Computed values

Al1 Ge3 La2 Rh4 (No. 115), neutral Al-on-La antisite, 40-atom cell, chemical potentials of the pure elements by vdW-DF3-opt1 (remark: doubtful: it includes the strain energy of another functional's geometry) => formation energy 2.97 eV
K2AuI3Br2 (P-1) by r2SCAN => energy of mixing from K2AuI5 and K2AuBr5 in the C2/m structure 0.273 meV/atom
Ir6 Nb7(101̄1) surface (No. 166), 8.9 Å thin film by HSE06 => theoretical band gap 0.00 eV
Zr3RhPd2Al3 (P-62m), (10-10) surface, 18.5 Å film by r2SCAN => surface energy 2.01 J/m2
MgCuAs (P3m1), neutral As vacancy (next to 6 Cu and 1 Mg), 54-atom cell by r2SCAN => mean outward shift of the defect site's first shell of neighbours -0.366 Å, largest shift of a host atom 0.972 Å
Ag1 Rh4 Sb3 Sr2 (No. 115), Rh-site Pd (site 1 of 3), 1/16 substitution by r2SCAN => density of states within about 0.4 eV of the Fermi level 0.630 states/eV per atom
Pd1 Zn3 (No. 139) by PET-OMat-S (machine-learned potential) => volume 14.5 Å³/atom
Ru(0001) surface (No. 166), 4.3 Å thin film by PBEsol => density of states within about 0.2 eV of the Fermi level 1.360 states/eV per atom
Cd1 S2 Se1 Zn2 (No. 160), neutral vacant Zn site (next to 3 S and 1 Se), 24-atom cell, chemical potentials of the pure elements by LDA => formation energy 3.17 eV
Ag1 Cu2 Ni1(112̄0) surface (No. 160), 6.6 Å thin film by r2SCAN (remark: doubtful) => work function 4.33 eV
Ba2NiZn (R3m) by SevenNet-0 (machine-learned potential) => shear modulus (Hill average) 7.04 GPa, Young's modulus (Hill average) 18.34 GPa, elastic constant C11 29.48 GPa, elastic constant C12 10.91 GPa, elastic constant C13 8.10 GPa, elastic constant C33 26.05 GPa
B3 Ir1 (No. 187) by PET-OMAD-S (machine-learned potential) => volume 8.4 Å³/atom